Simulation summary

Within HSE06 hybrid DFT, a neutral Al vacancy (site 1 of 8) in TiW2MoAl12 (Pmm2) (32-atom cell) is found to have a density of states within about 0.4 eV of the Fermi level of 0.114 states/eV per atom.
Within r2SCAN meta-GGA, the neutral iron vacancy (V_Fe) in Sr₃Fe₂SnO₉ (P3̄, No. 147) (45-atom supercell) is found to have a density of states within about 0.4 eV of the Fermi level of 0.151 states/eV per atom, a spin polarisation near the Fermi level of 28.31 %, a net spin moment of the cell of 16 μB and a largest spin moment on one atom of 2.935 μB.
Within r2SCAN meta-GGA, Ta₃Rh (Pm3̄n, No. 223) is found to have a density of states within about 0.4 eV of the Fermi level of 0.587 states/eV per atom.
Within DFT (PBEsol), Fe3Pt2Ni7 (P4/mmm) is found to have a density of states within about 0.4 eV of the Fermi level of 0.914 states/eV per atom, a spin polarisation near the Fermi level of -54.95 % and a largest spin moment on one atom of 3.010 μB.